Calculated properties

wurtzite ZnO [P63mc], Ti on Zn's site, charge +2, no free-carrier scattering, 1e20 defects/cm³ | r2SCAN + T-matrix and Boltzmann transport (remark: this method missed its lab check on dopants that give free carriers) | average phonon-defect scattering rate at 1.5 THz due to the mass difference only: 0.066 ns⁻¹ | average phonon-defect scattering rate at 2 THz due to the mass difference only: 0.22 ns⁻¹ | average phonon-defect scattering rate at 3 THz due to the mass difference only: 2.8 ns⁻¹ | average phonon-defect scattering rate at 4 THz due to the mass difference only: 6.2 ns⁻¹